- Al₃CoCuNi (P4mm), Au_Ni center, sublattice concentration 1/4: r2SCAN+rVV10 density of states within about 0.4 eV of the Fermi level 0.261 states/eV per atom, spin polarisation near the Fermi level 11.15 %, net spin moment of the cell 2.354 μB, largest spin moment on one atom 0.844 μB
- ζ′-Au₅Sn: DFT (LDA) density of states within about 0.4 eV of the Fermi level 0.287 states/eV per atom
- B82-Zr2Al (P63/mmc): DFT (LDA) density of states within about 0.4 eV of the Fermi level 0.940 states/eV per atom
- ZrTiTa2Si8 (Amm2), neutral Ti-on-Si antisite (next to 4 Si, 2 Ta and 2 Ti), 36-atom cell: r2SCAN+SOC density of states within about 0.4 eV of the Fermi level 0.400 states/eV per atom
- GePd₃ (Pnma): r2SCAN+SOC density of states within about 0.4 eV of the Fermi level 0.284 states/eV per atom
- CoMg₆Sn₂ (P-62m), neutral Snᵢ center, 27-atom supercell: v2-sregTM density of states within about 0.4 eV of the Fermi level 0.354 states/eV per atom, spin polarisation near the Fermi level -6.37 %, net spin moment of the cell 1.341 μB, largest spin moment on one atom 0.910 μB
- Al₈Nb₂₃Re (I-4m2): DFT (LDA) density of states within about 0.4 eV of the Fermi level 1.209 states/eV per atom
- N₂PbTi₄Zn (P-6m2): optB88-vdW density of states within about 0.4 eV of the Fermi level 0.598 states/eV per atom
- SrInB2O6 (R-3), neutral Sr vacancy, 40-atom cell: DFT (PBEsol) (remark: doubtful: the average over energy may be far from the value at the Fermi level itself, and can even change the other way) density of states within about 0.4 eV of the Fermi level 0.578 states/eV per atom
- T′-CuLa₂O₄ (I4/mmm), K_La center, sublattice concentration 1/10: DFT (PBEsol) density of states within about 0.4 eV of the Fermi level 0.740 states/eV per atom
- Mn₂Pd₄SbSn (R-3m), Cd_Sb center, sublattice concentration 1/4: DFT (r2SCAN) density of states within about 0.4 eV of the Fermi level 0.386 states/eV per atom, spin polarisation near the Fermi level -10.46 %, net spin moment of the cell 35.39 μB, largest spin moment on one atom 4.307 μB
- TiRh2Ni (P4/mmm), Cu substituting for Ni, 1 in 8: DFT (LDA) density of states within about 0.4 eV of the Fermi level 0.909 states/eV per atom
- AgO₂Tl (R-3m): AM05 density of states within about 0.4 eV of the Fermi level 0.296 states/eV per atom
- CrGaPd₁₄ (P4/mmm): HSE12 density of states within about 0.4 eV of the Fermi level 0.418 states/eV per atom, spin polarisation near the Fermi level 46.08 %, largest spin moment on one atom 3.727 μB
- PtSSc₆Se (P-6): DFT (r2SCAN) density of states within about 0.4 eV of the Fermi level 0.976 states/eV per atom, highest zone-centre vibration of the computed cell 275.9 cm⁻¹, energy of mixing from Sc6PtSe2 and Sc6PtS2 in the P-62m structure 1.478 meV/atom
- Ga₂La₂Ni₃ (P2₁/m): DFT (PBEsol) density of states within about 0.4 eV of the Fermi level 0.672 states/eV per atom
- HfTiN2 (P63/mmc): hybrid DFT (HSE06) density of states within about 0.4 eV of the Fermi level 0.060 states/eV per atom
- HfMoN₆Zr₄ (P3m1), O_N center (site 4 of 6), sublattice concentration 1/24: vdW-DF2 density of states within about 0.4 eV of the Fermi level 0.442 states/eV per atom
- AuLa₄Pt₃ (Pmm2), neutral V_La center (next to 4 Au and 3 Pt), 32-atom supercell: hybrid DFT (HSE06) density of states within about 0.4 eV of the Fermi level 0.641 states/eV per atom
- Nb20LiGa15 (Amm2): r2SCAN+SOC density of states within about 0.4 eV of the Fermi level 0.490 states/eV per atom
- Co₇Ge₆Zr₄ (Im-3m), neutral V_Zr center, 34-atom supercell: DFT (LDA) density of states within about 0.4 eV of the Fermi level 0.565 states/eV per atom
- AsCu₃Se₄ (I-42m), Cl_Se center, sublattice concentration 1/16: optB88-vdW density of states within about 0.4 eV of the Fermi level 0.421 states/eV per atom
- BaFeN₃ (P-1): hybrid DFT (HSE06) (remark: doubtful: the average over energy may be far from the value at the Fermi level itself, and can even change the other way) density of states within about 0.4 eV of the Fermi level 0.070 states/eV per atom
- Al₆Co₅ (C2/m), Fe_Co center (14-fold site), sublattice concentration 1/15: optB86b-vdW density of states within about 0.4 eV of the Fermi level 0.481 states/eV per atom